First-principles data

| formula | space group | method | remark | energy of mixing from BaSrSi and BaSrGe in the F-43m structure [meV/atom] |
|---|---|---|---|---|
| Sr₄Ba₄SiGe₃ | P4̄3m, no. 215 | r²SCAN-L | doubtful: it includes the strain energy of another functional's geometry | -0.094 |
| Sr₂Ba₂SiGe | P4̄m2, no. 115 | PET-MAD-S 1.6 (machine-learned potential) | - | -0.470 |